Computed values

[r2SCAN] trigonal MoVCsO6 (space group P3): electron mass (in the ab plane) = 2.1 m_e
[r2SCAN] tetragonal AuIrMg5 (space group P4/mmm): states at the Fermi level per eV per atom of its element (Ir 5d) = 0.38, states at the Fermi level per eV per atom of its element (Au 5d) = 0.038
[r²SCAN+U] monoclinic MnP4O11 (space group P21/c): nearest neighbours (P–O) = 1.45 Å, nearest neighbours (Mn–O) = 2.15 Å
[r2SCAN] cubic MgSr (space group Pm-3m): reflectance (450 nm) = 58 %, reflectance (550 nm) = 62 %, reflectance (633 nm) = 53 %, reflectance (650 nm) = 53 %
[r2SCAN] Ca2C2H (space group C2/c): resistivity times mean free path along worst axis = 50.7 ×10⁻¹⁶ Ω m²
[r2SCAN] BaAuZn2Ga (space group Imm2): reflectance (450 nm) = 62 %, reflectance (550 nm) = 60 %, reflectance (633 nm) = 71 %, reflectance (650 nm) = 71 %
[r²SCAN+rVV10] orthorhombic GaCsCl4 (space group Pnma): nearest neighbours (Ga–Cl) = 2.17 Å, nearest neighbours (Cs–Cl) = 3.52 Å
[r²SCAN+U] In2UBr6 (space group P21/c): nearest neighbours (U–Br) = 2.78 Å, nearest neighbours (In–Br) = 3.28 Å
[r²SCAN+rVV10] tetragonal BiScSr (space group I4/mmm): nearest neighbours (Sc–Bi) = 3.16 Å, nearest neighbours (Sr–Bi) = 3.41 Å
[r²SCAN+rVV10 shifted to the HSE06 gap] monoclinic BaK2I4 (space group C2/m): refractive index at long wavelengths = 1.75, electronic permittivity = 3.07, refractive index at 589 nm = 1.79, birefringence at long wavelengths = 0.034, birefringence at 589 nm = 0.038, Abbe number = 25
[r2SCAN] La3Al2Si4 (space group C2/m): formation energy = -0.70 eV per atom
[r2SCAN] Ni12AlSn3 (space group P4/mmm): electrons per atom (filled shells, Ni 3d) = 8.9, band centre from the Fermi level (filled shells, Ni 3d) = -1.82 eV, electrons per atom (filled shells, Al 3p) = 2.4, band centre from the Fermi level (filled shells, Al 3p) = -4.25 eV, electrons per atom (filled shells, Sn 5s) = 1.5, band centre from the Fermi level (filled shells, Sn 5s) = -8.48 eV
[r²SCAN+U] orthorhombic Ti2NaO4 (space group Pnma): elastic constant (C11) = 267 GPa, elastic constant (C12) = 82.5 GPa, elastic constant (C13) = 98.2 GPa, elastic constant (C22) = 317 GPa, elastic constant (C23) = 89.7 GPa, elastic constant (C33) = 295 GPa
[r2SCAN] LT-Li6PS5I: mean Bader charge (Li) = 0.89 e, mean Bader charge (P) = 1.60 e, mean Bader charge (S) = -1.21 e, mean Bader charge (I) = -0.89 e
[r2SCAN] cubic In2RhLi (space group Fm-3m): plasma frequency = 7.19 eV, rms Fermi velocity = 9.78 ×10⁵ m/s, resistivity times mean free path = 9.43 ×10⁻¹⁶ Ω m²
[r2SCAN] tetragonal Co5SiB2 (space group I4/mcm): mean Bader basin volume (Co) = 9.8 Å³, mean Bader basin volume (Si) = 10.8 Å³, mean Bader basin volume (B) = 7.0 Å³